Computed values

(112̄0)-oriented CaCu₂P₂Sr surface (No. 164), 8.0 Å thick film
functional: N12
valence band maximum below the vacuum level: 3.10 eV

Ni3Cu3S8 (R-3m), neutral Ni vacancy, 28-atom cell
functional: PBEsol
electronic DOS in a window of about ±0.4 eV centered on the Fermi energy: 0.660 states/eV per atom

HNi₂ (No. 164), Cᵢ× center, supercell of 27 atoms
functional: PBEsol+DMFT
long-time d-shell moment in the paramagnet (maximum over sites): 0.159 μB
largest instantaneous d-shell moment m_inst: 1.020 μB

Pt₃SSe₇Ti (No. 8), In(Pt) center (site 3 of 3), 1 in every 6 substituted
functional: r2SCAN+D3(BJ)
unit-cell parameter a: 22.59 Å
unit cell dimension b: 3.688 Å
unit-cell parameter c: 6.402 Å
average distance from the dopant site to its 6 nearest neighbors: 2.669 Å
change in average atomic volume: -0.428 %

Ti2Sn3S6Se4 (P3m1), neutral Se-on-S antisite (site 4 of 6), 45-atom cell, from the pure elements
functional: MACE-MPA-0+D3(BJ) (machine-learned potential)
defect formation energy: 0.26 eV

Zr3C2O (C2/m), (010) surface, 14.7 Å film
functional: AM05
electronic DOS in a window of about ±0.2 eV centered on the Fermi energy: 0.339 states/eV per atom

La₂OSn, (001)-cut slab, with a thickness of about 9 Å, orientation given in the ordered crystal's own axes
functional: r2SCAN+SOC
electronic DOS in a window of about ±0.2 eV centered on the Fermi energy: 0.223 states/eV per atom

N₂TeU₂ (No. 139)
functional: PBEsol
electronic DOS in a window of about ±0.4 eV centered on the Fermi energy: 1.624 states/eV per atom
spin polarization near the Fermi level: 88.14 %
maximum site-projected spin moment: 1.462 μB

carborundum (No. 8)
functional: r2SCAN
electronic DOS in a window of about ±0.4 eV centered on the Fermi energy: 0.071 states/eV per atom

Ni₅Pt₆Si (No. 65)
functional: PBEsol
incompressibility: 250 GPa

HfNb11 (Cmmm), (010) surface, 7.0 Å film
functional: r2SCAN+SOC
computed energy band gap: 0.00 eV

Y2CuAs2 (P63/mmc)
functional: AM05
electronic DOS in a window of about ±0.4 eV centered on the Fermi energy: 0.317 states/eV per atom

Mn₂O₇PV (No. 8), Al(Mn) center, 1 in every 8 substituted
functional: r2SCAN+rVV10
remark: doubtful: it includes the strain energy of another functional's geometry
substitution energy E_sub: -2.18 eV

(110)-oriented AlNbTiW surface (No. 99), 4.6 Å thick film
functional: rev-vdW-DF2
remark: doubtful: it includes the strain energy of another functional's geometry
surface energy γ: 2.44 J m⁻²

La2AgAu3Sn4 (P-4m2), neutral Sn vacancy (site 1 of 3), 30-atom cell, from the pure elements
functional: r2SCAN
defect formation energy: 0.68 eV

Bi₂S₂Se (No. 166), 2D sheet, 1-layer slab
functional: r2SCAN+D4
cleavage energy: 0.23 J m⁻²

beta-CoGa, Cd(Ga) center, 1 in every 16 substituted
functional: PBEsol
electronic DOS in a window of about ±0.4 eV centered on the Fermi energy: 0.591 states/eV per atom

Al₂B₅N₇ (No. 8), Vac(N)× center (site 1 of 4), vs. pure elements, 70 atoms/cell
functional: rVV10
defect formation energy: 4.55 eV

AgAu₂GeSr, (010)-cut slab, ~9 Å thick ({100} of the parent tetragonal lattice), outermost Ge replaced by Sn
functional: HSE06
electronic DOS in a window of about ±0.2 eV centered on the Fermi energy: 0.398 states/eV per atom

HfN₃Sc₂ (No. 164)
functional: HSE06
electronic DOS in a window of about ±0.4 eV centered on the Fermi energy: 0.145 states/eV per atom

CuNiO₂ (No. 12)
functional: r2SCAN+SOC
remark: doubtful
magnetic moment: 0.25 Bohr magnetons per atom

CLaZn (No. 12), Cu(Zn) center, 1 in every 8 substituted
functional: r2SCAN+rVV10
substitution energy E_sub: 0.39 eV

LaYPd2 (P4/mmm), neutral H interstitial, 32-atom cell, from the pure elements
functional: PBEsol
defect formation energy: -0.47 eV

Fe2Co (I4/mmm), neutral Co vacancy, 27-atom cell
functional: PBEsol+DMFT
long-time d-shell moment in the paramagnet (maximum over sites): 2.287 μB
largest instantaneous d-shell moment m_inst: 2.631 μB